Calculated properties

1. lateral B transport along the coincidence interface of the (111) face of Rh with the Si-terminated (111) face of 3C-SiC, commensurate 4:3 interface supercell, rotated 30°, SiC strained 0.7%/0.7%: r²SCAN (remark: this method missed its lab check; an idealized interface) migration activation energy E<sub>m</sub> of the B interstitial along [-101] 1.59 eV, migration activation energy E<sub>m</sub> of the B interstitial along [1-21] 1.59 eV